Calculated properties

| Compound | Symmetry | Theory | Remark | Energy of mixing from BiVO4 and InVO4 in the I41/amd structure [meV/atom] |
|---|---|---|---|---|
| InBiV2O8 | I-4m2 | DFT (r2SCAN) | doubtful: the cell and its end members may not have kept one structure | 28.61 |